DFT results

Compound, Symmetry, Case, Functional, Remark, Result
hafnon (HfO4Si), -, N–P defect pair (N_{O}–P_{Si}), PBE0, N_O–P_Si(-4) has rearranged away from the named sites; some electrons of N_O–P_Si(-4) may be the host's own, transition level above valence band (-2/-4) 7.28 eV
BeCdTe2, I-42d, Be self-interstitial, HSE06, further charges may be stable, transition level above valence band (+2/0) 1.51 eV; transition level below conduction band (+2/0) 1.23 eV; transition level above valence band (0/-1) 2.26 eV; transition level below conduction band (0/-1) 0.47 eV; transition level above valence band (-1/-2) 2.54 eV; transition level below conduction band (-1/-2) 0.20 eV
SrCuAs, P63/mmc, "(0001) surface, ending in half a plane of Sr over CuAs", r²SCAN, "The ionisation energy lies outside the usual range, so it may be wrong", calculated gap at face 0.00 eV
S4Sc3, C2/m, "(100) surface, terminated by half a layer of Sc over 2 S", r²SCAN, -, tensile surface stress averaged over directions -0.4 N/m
F8Mg2Pd, C2/m, "(11-1) surface, terminated by F over F, from the bulk band edges", HSE06, -, electron affinity 7.43 eV
BaO5PtSm2, P4/mbm, "Sm-on-Pt antisite, growth conditions most conducive to defect formation", r2SCAN with HSE06 band edges, -, formation energy with Fermi level in mid gap 3.16 eV
MoO3, Pna21, "Cl-for-O substitution, Wyckoff site 4a, (x, y, z) = (0.2, 0.29, 0.46), atomic chemical potentials minimizing the defect formation energy", r2SCAN with HSE06 band edges, further charges may be stable, formation energy with Fermi level in mid gap 0.73 eV
Zr0.75Nb2.25Zn3N, Fd-3m, random mixed crystal, r²SCAN, -, mean nearest neighbour distances (Zr–N) 2.23 Å; mean nearest neighbour distances (Nb–N) 2.17 Å
Sr3Fe3Nb0.4Sb0.6Si2O14, P321, random alloy, r2SCAN+U, -, mean nearest neighbour distances (Nb–O) 1.99 Å; mean nearest neighbour distances (Sb–O) 1.98 Å
Ba2O6SrW, R-3, O vacancy, r2SCAN with HSE06 band edges, further charges may be stable, emission width at 300 K (hole capture at charge +1) 0.65 eV
4H-SiC, P63mc, Ge on Si's site next to Mg on Si's site, r²SCAN, -, binding energy (positive if they attract) (Ge_Si(0) + Mg_Si(+1) → Ge_Si–Mg_Si(+1)) -0.03 eV; binding energy (positive if they attract) (Ge_Si(0) + Mg_Si(0) → Ge_Si–Mg_Si(0)) -0.04 eV; binding energy (positive if they attract) (Ge_Si(0) + Mg_Si(-1) → Ge_Si–Mg_Si(-1)) -0.05 eV; binding energy (positive if they attract) (Ge_Si(0) + Mg_Si(-2) → Ge_Si–Mg_Si(-2)) -0.10 eV
BaNb7O9, P4/mmm, "O migration by the vacancy mechanism, path: the easiest", r2SCAN on a learned potential's paths, -, migration barrier 2.40 eV